Calculated properties

r²SCAN with hybrid band edges run on Sc0.7Hf0.3O1.41N0.16 on top of GaN (remark: a learned potential made the glass) finished: valence-band edge of GaN above that of Sc0.7Hf0.3O1.41N0.16 = 0.215 eV
r²SCAN with HSE06 band edges run on CdZnTe2 (110) with a Bi overlayer (remark: this method failed a lab check: a barrier's change between two contacts on one III–V crystal; this method failed a lab check: a barrier's change between two nitrides or other such compounds on Si or Ge) finished: n-type Schottky barrier height = 0.77 eV, p-type Schottky barrier height = 0.70 eV
r²SCAN+rVV10 run on L12 Ni3Si (100)/monoclinic Y2SiO5 (20-1) interface (remark: this method failed a lab check: work of separation) finished: work of separation = 1.49 J m-2
r²SCAN+rVV10 run on tetragonal Sn (110)/tetragonal AgInSe2 (110) interface finished: shortest interatomic distance across the interface = 2.66 Å, interface dipole = -0.34 eV